DFT results

Crystal, System, Theory, Remark, ω_harm [cm-1]
(2×1) reconstruction of clean Si(001), "band of the Si-H stretch of SiH3 bonded to Sn (one mode per cell) at the reacting site after the step SiH4(g) → SiH3* + H* (at the two atoms of one dimer (bare Si and bare Sn)), simulation cell of 2.4 nm²", DFT-PBEsol, the product may have lower forms, 2158